When a top Al atom (originally bonded to 3 O) carrying 1 CH3COO (the surface has 1 H on its O atoms) on bare α-Al2O3(0001) (1.37 nm² cell) is calculated with r2SCAN+rVV10, the outward relaxation of the Al atom is 0.71 Å.